zircon (ZrSiO4), P_Si-N_O complex, charge +1, spin 1/2, about Cs symmetry, nucleus: Zr with 7 O at 2.12 to 2.42 Å and 1 N at 2.33 Å, 2.33 Å from the atom with the most spin | HSE06 hybrid DFT (remark: the isotropic part is numerically unsure by about 3 MHz; the isotropic part lacks core polarization) | A(⁹¹Zr) principal value (smallest in magnitude) 7.39 MHz | A(⁹¹Zr) principal value (middle in magnitude) 7.81 MHz | A(⁹¹Zr) principal value (largest in magnitude) 8.96 MHz
monoclinic ZrO2 (P21/c), S on O's site, charge -1, spin 1/2, on the O site with 3 Zr at a mean 2.09 Å, about C1 symmetry, nucleus: Zr with 7 O at 2.03 to 2.32 Å, 4.0 Å from the atom with the most spin | HSE06 hybrid DFT (remark: hardly checked against measurements for such a metal; much of the isotropic part may be the PAW potential's error; the isotropic part is numerically unsure by about 3 MHz; the orbital term is left out, and may be large; the isotropic part lacks core polarization) | A(⁹¹Zr) principal value (smallest in magnitude) 2.29 MHz | A(⁹¹Zr) principal value (middle in magnitude) 3.27 MHz | A(⁹¹Zr) principal value (largest in magnitude) 5.40 MHz